formula & case & method & remark & result \\
\hline
bare monoclinic HfO2(-111) & Cl atom (in Cl3Ti; bonded to Ti, and to Hf of the surface) of the adsorbed product of the step TiCl3* → TiCl2* + Cl* (earlier: TiCl4 dissociates at its bond to Cl), coverage 0.76 per nm² & r²SCAN+rVV10 & the product may have lower forms & bond distance R(Cl–Ti) 2.29 Å; adsorbate–substrate bond distance d(Cl–Hf) 2.86 Å; vertical distance above the highest heavy atom of the adsorbate-free surface 1.4 Å \\
SiO2/4H-SiC(1-100) & C atom (bonded to 1 C at 1.56 Å and 3 Si at 1.90 to 1.95 Å; bonded to the added C; 1.1 Å into the 4H-SiC from the interface) at interstitial C (charge -1; spin moment 1 μB; 0.9 Å into the 4H-SiC from the interface) in a stack & PBEsol ΔSCF on HSE06 geometries & atoms' shifts narrowly missed their lab check; one small model of the interface; the mean of any spin-split line; includes a wider rearrangement of the stack; atoms move off their sites & ΔE_B(C 1s) relative to the same atom in the defect-free system 0.19 eV \\